Calculated properties

TASK on r²SCAN geometries gives MgZnO2 in space group Pmc2₁ with 1.56% H substitution on the O sublattice, 6.6×10²⁰ cm⁻³ (ordered alloy, periodic array of neutral dopants, site beside 2 Mg and 2 Zn, at the undoped r2SCAN lattice, site symmetry m, no spin-orbit coupling) (remark: the same calculation in HSE06 missed its lab check; another form is close in energy, and other methods may prefer it) a conduction-electron optical mass m_opt of 0.569 m0 and a bare plasma energy of 1.27 eV.